Simulation summary

HSE06 hybrid DFT gives the neutral Hf vacancy (site 2 of 2) in Hf2TiMo3N6 (#1) (36-atom supercell, elemental reference states) (remark: doubtful: it includes the strain energy of another functional's geometry) a defect formation enthalpy ΔHf of 4.28 eV.
r2SCAN meta-GGA gives the neutral Pb vacancy in antiperovskite La3PbC (40-atom supercell, elemental reference states) a defect formation enthalpy ΔHf of 4.20 eV.
DFT (PBEsol) predicts that a neutral La interstitial in SrLaAg10 (#47) (24-atom supercell, elemental reference states) has a defect formation enthalpy ΔHf of 1.26 eV.
r2SCAN meta-GGA predicts that the neutral Fe vacancy (next to 4 Fe, 6 Ni and 2 Pt) in Fe6PtNi5 (#65) (36-atom supercell, elemental reference states) has a defect formation enthalpy ΔHf of 1.78 eV.
PET-OMat-S+D3(BJ) (machine-learned potential) predicts that neutral Ti on the Sn site in TiSnS4 (#164) (36-atom supercell, elemental reference states) has a defect formation enthalpy ΔHf of -2.15 eV.
PET-OMat-S+D3(BJ) (machine-learned potential) predicts that neutral As on the Al site (site 2 of 6) in GaAl6As6Sb (#8) (42-atom supercell, elemental reference states) has a defect formation enthalpy ΔHf of 1.87 eV.
r2SCAN meta-GGA predicts that the neutral Ta vacancy in K3Ta2FeO9 (#164) (30-atom supercell, elemental reference states) has a defect formation enthalpy ΔHf of 16.19 eV.
MS2 gives a neutral As interstitial in Al4PAs3 (Pm) (32-atom cell, from the pure elements) (remark: doubtful: it includes the strain energy of another functional's geometry) a defect formation enthalpy ΔHf of 3.05 eV.
PET-MAD-S 1.6 (machine-learned potential) predicts that neutral Hf on the Pd site in HfPdSi (#62) (24-atom supercell, elemental reference states) has a defect formation enthalpy ΔHf of 1.70 eV.
r2SCAN+rVV10 predicts that neutral W on the Se site (site 2 of 2) in NbW3S4Se4 (#187) (36-atom supercell, elemental reference states) has a defect formation enthalpy ΔHf of 4.85 eV.
HSE06 hybrid DFT predicts that the neutral vanadium vacancy in Nb3VRu4 (#123) (32-atom supercell, elemental reference states) (remark: doubtful: it includes the strain energy of another functional's geometry) has a defect formation enthalpy ΔHf of 2.74 eV.
PET-OMat-S (machine-learned potential) predicts that the neutral In vacancy (site 2 of 2) in MoPt12In3 (#123) (32-atom supercell, elemental reference states) has a defect formation enthalpy ΔHf of 2.38 eV.
r2SCAN meta-GGA predicts that a neutral Cu vacancy in V3Cu (Pm-3n) (32-atom cell, V-rich) (remark: doubtful) has a defect formation enthalpy ΔHf of 2.99 eV.
HSE06 hybrid DFT gives a neutral Ag-on-Na antisite in NaAg3S2 (Fd-3m) (24-atom cell, from the pure elements) (remark: doubtful: it includes the strain energy of another functional's geometry) a defect formation enthalpy ΔHf of 2.06 eV.
MACE-MPA-0 (machine-learned potential) gives the neutral C vacancy (site 2 of 2) in Zr5C4N (#12) (30-atom supercell, elemental reference states) a defect formation enthalpy ΔHf of 0.96 eV.
r2SCAN+SOC predicts that a neutral Ag-on-Sc antisite (next to 4 Ag, 3 Al, 1 In and 6 Sc) in Sc4Ag2InAl (R-3m) (32-atom cell, from the pure elements) (remark: doubtful: it includes the strain energy of another functional's geometry) has a defect formation enthalpy ΔHf of 1.00 eV.